Computed values

Task: estimate the HSE06 result for the neutral Ga_{Ag} defect (site 2 of 2) in Ag6ZnGa5 in C2/m (supercell size: 36 atoms).
Answer: density of states within about 0.4 eV of the Fermi energy 0.280 states/eV per atom

Task: estimate the r2SCAN result for Co4Si5 in P21/m.
Answer: density of states within about 0.4 eV of the Fermi energy 0.313 states/eV per atom